crystal & symmetry & functional & volume [Å³/atom] \\
\hline
TaTiBiO$_{6}$ & #163 & r2SCAN & 13 \\